First-principles data

Within transition-state theory on r2SCAN+rVV10 with PBEsol's prefactor, a single Mn atom adsorbed at the B step edge (triangular microfacet) of Ru(0001) (remark: this method missed its lab check on barriers; the program warned about an electronic state; the slab's magnetism may be an artefact; only a scale, as the barrier is under 3 kT) is found to have a terrace diffusion hop rate per path at 400 °C of 1.8e+11 s⁻¹. a single Al atom adsorbed at the B step edge (triangular microfacet) of Ag(111) was studied in transition-state theory on r2SCAN+rVV10 (remark: this method missed its lab check on barriers; the adatom is metastable, as it's lower once it enters or rearranges the surface; only a scale, as the barrier is under 3 kT), where its terrace diffusion hop rate per path at 25 °C equals 5.9e+11 s⁻¹, its terrace diffusion hop rate per path at 100 °C equals 8e+11 s⁻¹, its terrace diffusion hop rate per path at 250 °C equals 1.1e+12 s⁻¹ and its terrace diffusion hop rate per path at 400 °C equals 1.4e+12 s⁻¹.